Computed values

Task: estimate the r²SCAN result for Pb8NbSe [No. 164].
Answer: density 10.41 g/cm³, energy above competing phases 56 meV/atom, cohesive energy 3.28 eV/atom and states at Fermi level 0.43 per eV per atom

Task: estimate the PBE result for CoLaC2 [No. 38].
Answer: density 6.71 g/cm³, energy above competing phases 21 meV/atom, cohesive energy 6.51 eV/atom and states at Fermi level 0.38 per eV per atom

Task: estimate the r2SCAN+U result for Pt2FeNaO6 [No. 11].
Answer: density 7.05 g/cm³ and energy above competing phases 68 meV/atom

Q: What does r2SCAN+rVV10 give for AgCu2Ti6 [No. 69] (spin-paired calculation)?
A: The density is 6.13 g/cm³, the cohesive energy is 4.62 eV/atom and the states at Fermi level is 0.40 per eV per atom.

Q: What does r²SCAN give for Ir3EuP [No. 129]?
A: The density is 14.89 g/cm³, the cohesive energy is 6.08 eV/atom and the states at Fermi level is 0.799 per eV per atom.

Task: estimate the r²SCAN result for Sn4PdK4 [No. 216].
Answer: density 4.20 g/cm³, cohesive energy 2.48 eV/atom and states at Fermi level 0.052 per eV per atom

Task: estimate the r²SCAN result for IrCoDy2O6 [No. 14].
Answer: density 10.27 g/cm³

Task: estimate the r²SCAN result for Pt5Co4Nb [No. 47].
Answer: density 15.53 g/cm³, energy above competing phases 56 meV/atom, cohesive energy 5.68 eV/atom and states at Fermi level 0.47 per eV per atom

Task: estimate the PBE result for LiHSe [Ama2].
Answer: density 2.57 g/cm³, energy above competing phases -9 meV/atom and cohesive energy 2.81 eV/atom

Task: estimate the r2SCAN+rVV10 result for ThTeCl2 [No. 12].
Answer: density 5.81 g/cm³ and cohesive energy 4.96 eV/atom

Task: estimate the r2SCAN+D3 result for HfBi2TeO7 [No. 1].
Answer: density 8.41 g/cm³ and energy above competing phases 121 meV/atom

Task: estimate the r²SCAN result for AuAgLa [No. 189].
Answer: density 10.17 g/cm³, energy above competing phases -20 meV/atom, cohesive energy 4.04 eV/atom and states at Fermi level 0.67 per eV per atom